DFT (r2SCAN) gives Fe3 Mn1 Ni12 (P4/mmm, no. 123) (+1% axial strain along [110] at fixed cross-section) a calculated VBM–CBM gap of 0.00 eV.

DFT-LDA predicts that CuPt-ordered GaP0.5As0.5 (R3m, no. 160) (P = 0.5 GPa) has a lowest zone-center optical phonon frequency (negative if imaginary) of 68.75 cm⁻¹.

DFT (PBEsol) gives Ag1 Gd1 In1 (P-62m, no. 189) (using the GdCuIn cell parameters) a density of states N(E) averaged over approximately E_F ± 0.2 eV of 0.488 states/eV per atom, a degree of spin polarisation around E_F of -6.93 % and a maximum site-projected spin moment of 6.824 Bohr magnetons.

rSCAN gives CrRh2In (I4/mmm) a calculated VBM–CBM gap of 0.00 eV.